Computed values

compound & symmetry & theory & band gap E_g neglecting spin-orbit coupling (r2SCAN) [eV] \\
\hline
C10H11NO3S & P-1 & r2SCAN & 2.69 \\